Computed values

formula & system & method & remark & result \\
\hline
Sb–Te pair (neutral atoms, isolated) & lowest-energy electronic solution found, vs. two non-interacting atoms & scalar-relativistic Hartree-Fock & not checked against measurements & V(r = 1.4 Å) 61.85 eV; V(r = 1.5 Å) 42.34 eV; V(r = 1.6 Å) 28.82 eV; V(r = 1.8 Å) 12.60 eV; V(r = 2 Å) 4.689 eV; V(r = 2.2 Å) 1.149 eV \\
Zr–Cs pair (neutral atoms, isolated) & lowest-energy electronic solution found, vs. two non-interacting atoms & scalar-relativistic ωB97M-V & not checked against measurements & V(r = 0.35 Å) 8449.1 eV; V(r = 0.4 Å) 5801.8 eV; V(r = 0.45 Å) 4170.0 eV; V(r = 0.5 Å) 3103.2 eV; V(r = 0.6 Å) 1792.2 eV; V(r = 0.7 Å) 1049.2 eV \\
Cu–Pt pair (neutral atoms, isolated) & lowest-energy electronic solution found, vs. two non-interacting atoms & scalar-relativistic PBE0 & not checked against measurements & V(r = 0.8 Å) 445.6 eV; V(r = 0.9 Å) 266.1 eV \\
an isolated pair of neutral Y and Pt atoms & lowest electronic state found, relative to the separate atoms & scalar-relativistic r²SCAN & not checked against measurements & V(r = 0.35 Å) 10269.4 eV; V(r = 0.4 Å) 7069.3 eV; V(r = 0.45 Å) 4959.4 eV; V(r = 0.5 Å) 3512.1 eV; V(r = 0.6 Å) 1882.9 eV; V(r = 0.7 Å) 1089.4 eV \\
B–Ge pair (neutral atoms, isolated) & lowest-energy electronic solution found, vs. two non-interacting atoms & scalar-relativistic Hartree-Fock & not checked against measurements & V(r = 0.35 Å) 929.8 eV; V(r = 0.4 Å) 676.1 eV; V(r = 0.45 Å) 491.4 eV; V(r = 0.5 Å) 357.9 eV; V(r = 0.6 Å) 197.6 eV; V(r = 0.7 Å) 116.6 eV \\
Cd–Re pair (neutral atoms, isolated) & lowest-energy electronic solution found, vs. two non-interacting atoms & scalar-relativistic CCSD(T) & not checked against measurements; lacks spin-orbit coupling, which matters here & V(r = 1.1 Å) 173.9 eV; V(r = 1.2 Å) 114.0 eV; V(r = 1.3 Å) 76.05 eV; V(r = 1.4 Å) 51.59 eV; V(r = 1.5 Å) 35.56 eV; V(r = 1.6 Å) 24.40 eV \\
Y–Rh pair (neutral atoms, isolated) & lowest-energy electronic solution found, vs. two non-interacting atoms & scalar-relativistic ωB97M-V & not checked against measurements & V(r = 0.3 Å) 10483.4 eV; V(r = 0.35 Å) 7125.0 eV; V(r = 0.4 Å) 5057.1 eV; V(r = 0.45 Å) 3548.3 eV; V(r = 0.5 Å) 2555.0 eV; V(r = 0.6 Å) 1438.6 eV \\
Tc–Cd pair (neutral atoms, isolated) & lowest-energy electronic solution found, vs. two non-interacting atoms & scalar-relativistic Hartree-Fock & not checked against measurements & V(r = 0.8 Å) 582.2 eV; V(r = 0.9 Å) 352.3 eV; V(r = 1 Å) 222.5 eV; V(r = 1.1 Å) 145.9 eV; V(r = 1.2 Å) 98.62 eV; V(r = 1.3 Å) 68.20 eV \\